| crystal | system | theory | remark | solution energy (taking up bixbyite Lu2O3 and giving off monoclinic HfO2) [eV per Lu] | vacuum-level step change ΔΔE_vac (doped minus undoped, dopant side minus opposite side) [eV] |
|---|---|---|---|---|---|
| T-phase (P42/nmc) HfO2 (101) film with 6 layers of metal ions and vacuum on both sides | indexed with a = 3.6 Å, b = 3.6 Å, c = 5.2 Å, no adsorbates, Lu-doped in the first cation layer, 2 Lu on Hf sites and 1 O vacancy per 45 Å² cell | PBEsol on r2SCAN+rVV10 geometries | not checked against measurements; the doped film is only metastable | -0.476 | 0.03 |